Computed values

| formula | case | method | remark | mean ΔE_rxn from zero up to this coverage [eV] |
|---|---|---|---|---|
| rearranged form of bare C54-TiSi2(001), after adsorbing 0.6 Br per nm² | reaction HBr(g) → Br(surface) + 1/2 H2(g), 1.57 nm² cell | r2SCAN+rVV10 | not checked against measurements; a rebuilt layer, which a real surface needn't reach | -2.04 |
| initially bare Al(100), after adsorbing 0.8 Br per nm² | reaction Br(g) → Br(surface), 1.27 nm² cell | RPBE//r2SCAN+rVV10 | r2SCAN+rVV10 missed its lab check | -2.53 |